MACE-MPA-0 (machine-learned potential) predicts that AsFe2PSe2 (P21, No. 4) has a bulk modulus of 136 GPa.

r2SCAN meta-GGA predicts that Ag substituting for Cu in CuO (I4/m) (1 in 16) has a substitution energy of 0.97 eV.

PET-OMat-S (machine-learned potential) predicts that Al4V5 (I4/mmm, No. 139) has a volume of 14.3 Å³/atom.

HSE06 hybrid DFT gives a Pd dopant on an Ir site (4-fold site) in Ir3MgSb4Sr2 (C222, No. 21) (substitution level 1/9) a density of states within about 0.4 eV of the Fermi level of 0.343 states/eV per atom.

HSE06 hybrid DFT predicts that the (1 1 0) Ag2LaY surface (P4/mmm, No. 123) (film thickness 10.3 Å) (remark: doubtful: it includes the strain energy of another functional's geometry) has a surface energy of 0.89 J/m2.

r2SCAN meta-GGA predicts that a neutral Zr vacancy (3-fold site) in Zr5S2 (P-1) (28-atom cell) has a mean outward shift of the defect site's first shell of neighbours of 0.008 Å and a largest shift of a host atom of 0.229 Å.

DFT-LDA gives Ni substituting for Cu in CoCuSn4 (P4/mmm) (1 in 4) (remark: doubtful: it includes the strain energy of another functional's geometry) a substitution energy of -0.77 eV.

TASK predicts that Hf2SnSiO8 (Imm2) has an electron effective mass of 0.48 m_e.

r2SCAN+D3(BJ) predicts that Hf4PtS10 (C2/m) has a hole mass (harmonic mean over directions) of 0.892 m_e.

r2SCAN meta-GGA predicts that Zr substituting for Fe in L12 Ni3Fe (Pm-3m) (1 in 8) has a substitution energy of -0.32 eV.

SevenNet-l3i5 (machine-learned potential) predicts that AuCs2O4Pd (Amm2, No. 38) has a formation energy of -0.84 eV/atom.

vdW-DF2 predicts that a neutral Zn antisite on the Zr site in AuZn4Zr (P6/mmm, No. 191) (36 atoms per supercell, pure elements as reference) (remark: doubtful: it includes the strain energy of another functional's geometry) has a formation energy of 1.46 eV.

HSE06 hybrid DFT gives Li substituting for Cu in Sc5Fe2Cu (Fmmm) (1 in 4) a density of states within about 0.4 eV of the Fermi level of 0.648 states/eV per atom.

MACE-MPA-0+D3(BJ) (machine-learned potential) predicts that CaCoH6Li (F-43m, No. 216) has a longitudinal speed of sound in a polycrystal of 6.254 km/s, a transverse speed of sound in a polycrystal of 3.666 km/s and an elastic Debye temperature of 599.0 K.

r2SCAN meta-GGA predicts that a neutral Mn vacancy in MnAu2 (Pnma) (24-atom cell) has a mean outward shift of the defect site's first shell of neighbours of -0.029 Å and a largest shift of a host atom of 0.062 Å.

DFT-LDA gives a (0001) film of Li (about 15 Å thick, with Mg for the outermost Li) a work function of 3.99 eV.

TASK gives an Ag dopant on a Zr site in zirconium trisulphide (P21/m, No. 11) (25% Ag-doped) (remark: doubtful: the moment doesn't fit the electron count, so bands are partly filled on this k-mesh) a net spin moment of the cell of 0.550 μB and a largest spin moment on one atom of 0.111 μB.

HISS predicts that the neutral O vacancy (6-fold site) in BaNi2O7Sn2 (I4/mmm, No. 139) (supercell size: 24 atoms) (remark: not the ground state) has a net spin moment of the cell of 8 μB and a largest spin moment on one atom of 1.780 μB.

DFT (PBEsol) predicts that the (1 1 0) OSr2Te surface (Cmcm, No. 63) (film thickness 8.1 Å) has an electron affinity of 2.11 eV.

DFT (PBEsol) predicts that the (1 0 0) Ni4Pd surface (C2/m, No. 12) (film thickness 10.8 Å) has a mean distance to the nearest neighbour of 2.408 Å, a distance between the film's outermost nuclei of 9.627 Å and a shortest distance between two atoms of 2.332 Å.

DFT (PBEsol) gives a (100) film of La2IrGe (about 11 Å thick (on the ordered crystal's own axes), with Sc for the outermost La) a density of states within about 0.2 eV of the Fermi level of 1.097 states/eV per atom.

DFT (PBEsol) predicts that the neutral As vacancy in AsNTi3 (Cmcm, No. 63) (supercell size: 30 atoms) has a density of states within about 0.4 eV of the Fermi level of 0.595 states/eV per atom.

DFT (PBEsol) gives the neutral In vacancy (site 3 of 3) in Al4AsIn3P6 (Cm, No. 8) (42 atoms per supercell, pure elements as reference) (remark: doubtful) a formation energy of 4.15 eV.

r2SCAN+D3(BJ)-ATM gives a Zn dopant on a C site in monoclinic disilver carbonate (substitution level 1/6) a substitution energy of 3.12 eV.

r2SCAN meta-GGA predicts that the (100) surface of Pb2CdS3 (Immm) (4.0 Å film) has a surface energy of 0.25 J/m2.

DFT (PBEsol) predicts that the neutral Sb vacancy (site 3 of 3) in GaIn5Sb6 (P1, No. 1) (36 atoms per supercell, pure elements as reference) (remark: doubtful) has a formation energy of 2.19 eV.

r2SCAN meta-GGA gives a Sc dopant on a Ta site in C4SiTaTi6 (P-6m2, No. 187) (substitution level 1/4) a lattice constant a of 3.058 Å, a lattice constant c of 18.66 Å, a mean distance from the doped site to its 12 nearest neighbours of 3.067 Å and a change in volume per atom of 0.911 %.

HSE06 hybrid DFT gives CoMoNi2Si5 (Imm2, No. 44) a density of states within about 0.2 eV of the Fermi level of 0.326 states/eV per atom.

HSE06+D3(BJ) predicts that Pb substituting for Pt in 1T-PtSe2 (P-3m1) (1 in 9) (remark: doubtful: it includes the strain energy of another functional's geometry) has a substitution energy of 1.79 eV.

DFT (PBEsol) predicts that Co5Pt7 (Cm, No. 8) has a density of states within about 0.4 eV of the Fermi level of 1.109 states/eV per atom, a spin polarisation near the Fermi level of -40.34 % and a largest spin moment on one atom of 1.884 μB.

HSE06 hybrid DFT predicts that Cu substituting for Pt in orthorhombic PtSi (Pnma) (1 in 16) has a density of states within about 0.4 eV of the Fermi level of 0.209 states/eV per atom.

r2SCAN+SOC predicts that the (10-10) LuRhSn surface (P-62m, No. 189) (film thickness 13.0 Å) (remark: doubtful) has a density of states within about 0.2 eV of the Fermi level of 0.616 states/eV per atom.